Crystal	System	Method	net charge of the reacting P atom from Bader analysis of the transition state [e]	net charge of the reacting In atom from Bader analysis of the transition state [e]	net charge of the reacting H atom from Bader analysis of the transition state [e]	net charge of the reacting Cl atom from Bader analysis of the transition state [e]
otherwise bare InP(110)	reaction Cl* + H* → HCl(g) (recombinative desorption) at two bonded surface atoms (In-Cl and P-H), surface supercell of 1.47 nm²	r2SCAN+rVV10	-0.86	1.01	0.24	-0.50